r²SCAN with HSE06 band edges gives a Sr-on-Dy antisite (SrDy) in double perovskite Sr2DyNbO6 (remark: 4f levels left out) a transition level above valence band (0/-1) of 1.01 eV and a transition level below conduction band (0/-1) of 3.86 eV.